Calculated properties

Calculations on gray antimony (Sb) with PBE+D3 (remark: doubtful) yield an electronic DOS in a window of about ±0.4 eV centered on the Fermi energy of 0.158 states/eV per atom.